At the Stillinger-Weber (force field) level, ordered Cd$_{0.25}$Zn$_{0.75}$Se$_{0.25}$Te$_{0.75}$ (space group P3m1, trigonal) (pressure: 4.5 GPa) shows a lowest optical phonon frequency at Γ (imaginary shown as negative) of 43.51 1/cm.
According to PBEsol, rhombohedral barium metatitanate has a lowest optical phonon frequency at Γ (imaginary shown as negative) of 163.8 1/cm, a mean electronic dielectric constant ε$_{∞}$ of 6.072 and a zero-frequency electronic refractive index (directional average) of 2.464. In experiments on BaTiO3 (P4mm), the electronic permittivity is 5.4 and the refractive index is 2.4 (average index).
At the PBE+D3(BJ) level, MgZnSSe (space group P3m1) shows a lowest optical phonon frequency at Γ (imaginary shown as negative) of 64.56 1/cm.
According to PET-OMAD-S (machine-learned potential), B$_{6}$Sb (space group R$\bar{3}$m, rhombohedral) has a lowest optical phonon frequency at Γ (imaginary shown as negative) of 159.9 1/cm.
At the r2SCAN level, ordered Sn$_{0.25}$Si$_{0.75}$C (space group P$\bar{4}$3m, cubic) (-2.4% strain applied along the [111] axis) shows a lowest optical phonon frequency at Γ (imaginary shown as negative) of 228.5 1/cm, a mean electronic dielectric constant ε$_{∞}$ of 7.310 and a zero-frequency electronic refractive index (directional average) of 2.704.
At the PBEsol level, In2Si2O7 (space group C2/m) (at 3 GPa) shows a lowest optical phonon frequency at Γ (imaginary shown as negative) of 108.3 1/cm and a mean electronic dielectric constant ε$_{∞}$ of 3.447.
According to PBE, zincblende indium mononitride (-2.4% isotropic strain within the (001) plane) has a lowest optical phonon frequency at Γ (imaginary shown as negative) of 439.4 1/cm.
According to PET-OMat-S (machine-learned potential), InGaN2 (space group P-4m2) (+1.8% shear strain between [110] and [001]) has a lowest optical phonon frequency at Γ (imaginary shown as negative) of 145.7 1/cm.
According to PBE, wurtzite AlN (space group P63mc) (+2% uniaxial strain along [11-20], other dimensions held) has a lowest optical phonon frequency at Γ (imaginary shown as negative) of 237.3 1/cm.
At the PET-MAD-S 1.6+D3(BJ) (machine-learned potential) level, FeSi-type osmium monosilicide (space group P2$_{1}$3, cubic) shows a lowest optical phonon frequency at Γ (imaginary shown as negative) of 111.1 1/cm.
According to PET-MAD-S 1.6 (machine-learned potential), mercury(II) telluride (space group P6$_{3}$mc, hexagonal) has a lowest optical phonon frequency at Γ (imaginary shown as negative) of 15.00 1/cm.
At the PBE level, δ-WN (space group P-6m2) (on the lattice of WC) shows a lowest optical phonon frequency at Γ (imaginary shown as negative) of 435.2 1/cm.